Simulation summary

1. GaAs(110), with one OH on each top Ga and one H on each top As: r2SCAN+rVV10 (remark: the surface is metastable, as it has a lower form; a thin slab's edges, which may be those of its other face) valence-band maximum (VBM) referenced to the vacuum level -5.19 eV, vacuum-aligned conduction band minimum -3.52 eV